First-principles data

Crystal	Case	Functional	Remark	Distance of closest approach (at 1000 eV) [Å]	Distance of closest approach (at 3000 eV) [Å]
isolated system of one neutral strontium atom and one neutral ruthenium atom	b = 0 trajectory on the lowest electronic state found, as a function of relative translational energy	scalar-relativistic r2SCAN	not checked against measurements	0.660	0.4697